Calculated properties

TaCu₂ (I4/mmm) was studied in r2SCAN, where its cell volume per atom equals 13.7 Å³/atom.
Within AM05, TaIrNi₂ (P4/mmm) is found to have a cell volume per atom of 12.9 Å³/atom.
LaCdIn2Al4 (P4/mmm) was studied in HSE06, where its density of states within about 0.2 eV of the Fermi energy equals 0.297 states/eV per atom.
Zr4FeN2 (Cmcm) (no spin) was studied in SOGGA (remark: doubtful: it includes the strain energy of another functional's geometry), where its relative energy vs. the run started from ferromagnetic order equals 0.58 meV per Fe atom.